formula, symmetry, observed, functional, remark, result
rhombohedral PtCsF6, R-3m, -, r²SCAN, -, magnetic moment 0.00 μB per atom
rhombohedral BaGeF6, R-3m, -, r²SCAN, -, formation energy from the elements -3.37 eV/atom
orthorhombic Zr5Sr2Ba2O14, Cmmm, -, r²SCAN, -, V/N 14.4 Å3/atom
hexagonal Pa2BaO6, P63/mcm, -, HSE06, -, calculated bandgap energy 5.05 eV
orthorhombic KFeOHF3, Pnma, -, r²SCAN, -, calculated bandgap energy 2.29 eV
tetragonal MnRb2Br4, I4/mmm, -, PBEsol+DMFT at 600 K, -, magnetic-ion share of the DOS at whichever edge of that gap has the smaller share 0.0 %
tetragonal HgAg2I4, P-42m, "HgAg2I4 (tetragonal, I-4): density = 6.1 g/cm³", r2SCAN+rVV10, -, density 5.98 g/cc; decomposition energy ΔEd (compound minus competing phases) 9 meV per atom; cohesive energy 2.13 eV/atom
orthorhombic CoIBr, Pna21, -, a study of an altermagnet's splitting in HSE06 (with r2SCAN's k-mesh correction), from a coarse k-mesh, average altermagnetic spin splitting (HSE06) 0.029 eV